Simulation summary

compound & symmetry & theory & remark & result \\
\hline
monoclinic TlNiFe2Cl8 & Cm & r2SCAN+U+rVV10 & - & magnetization M 0.58 μB/atom \\
monoclinic Y3Sn2Si2 & C2/m & r2SCAN & - & CIE L* 74; CIE a* 1; b* value 0.00; colour coordinate C* (CIELAB) 1 \\
cubic LiTiCoSi & F-43m & r2SCAN & - & VB1–VB2 splitting 0.00 eV \\
orthorhombic MgCoNi14 & Amm2 & r2SCAN & - & magnetic polarization J 0.74 T; spin polarization ratio at the Fermi level -72 % \\
Ba5In4Te4Se7 & Imm2 & r2SCAN+rVV10 & - & mean Ba Bader volume 28.2 Å^3; mean In Bader volume 22.2 Å^3; mean Te Bader volume 46.2 Å^3; mean Se Bader volume 37.5 Å^3 \\
SrYbPBr & R3m & HSE06 & - & calculated electronic band gap 1.25 eV \\
orthorhombic C4N4Te & P212121 & r2SCAN+rVV10 shifted to the HSE06 gap & - & index of refraction for a-polarized light (589 nm) 2.66; refractive index for 589 nm light polarised parallel to the b-axis 2.35; RI at 589 nm (along c) 2.21 \\
NpSbSe4 & C2/m & r2SCAN+rVV10 & - & calculated electronic band gap 0.00 eV \\
orthorhombic La2Pd4Al5 & Fmmm & r2SCAN & - & average volume per atom 19.5 A^3/atom \\
hexagonal RbSr(CO3)F & P-6m2 & r2SCAN & - & electron effective mass mn* (density of states) 0.58 m_0; electron effective density of states (Nc) at 300 K 1.1e+19 per cm³; gap to the next-higher conduction band 1.85 eV; hole effective mass 2.2 m_0; hole density-of-states effective mass 5.2 m_0; effective valence band density of states (300 K) 3e+20 per cm³ \\
orthorhombic Sr2MgCuZn2 & Ibam & r2SCAN & - & occupation n_3d per Cu atom 9.9; EF-referenced center of mass of the occupied Cu 3d partial DOS -3.00 eV; occupation n_3d per Zn atom 10; EF-referenced center of mass of the occupied Zn 3d partial DOS -7.31 eV \\
Na2Ag3F8 & P-1 & HSE06 & - & maximum absolute local magnetic moment on Ag (atomic-sphere integration) 0.62 μ_B; maximum absolute local magnetic moment on F (atomic-sphere integration) 0.13 μ_B \\
Sc3Cu3Ge2Si & P-62m & r2SCAN & - & ωp 1.82 eV; Fermi velocity vF (rms) 3.68 ×10⁵ m/s; figure of merit ρ0λ 56.3 ×10⁻¹⁶ Ω m²; plasma frequency along the direction where it is lowest 1.47 eV; maximum plasma energy ħω_p 2.37 eV; resistivity × MFP along the best axis 35.8 ×10⁻¹⁶ Ω m² \\
AgCr3O8 & C2/m & r2SCAN+U & - & effective mass of holes at 11° to the bc-plane normal 3.7 m_0; hole effective mass at 11° from the c axis 6.5 m_0; effective mass of holes in the b direction 8.4 m_0 \\
monoclinic MgCu3Zn9 & C2/m & r2SCAN & - & zz component of the Mg electric-field-gradient tensor in its principal axis system 0.21 ×10²¹ V/m²; EFG asymmetry (Mg) 0.31; magnitude of the Mg quadrupole coupling constant 1.02 MHz; position of the highest-frequency peak in the magnesium NQR spectrum 0.300 MHz \\
trigonal Li3SmBi2 & P-3m1 & HSE06 & 4f levels left out & calculated electronic band gap 0.00 eV \\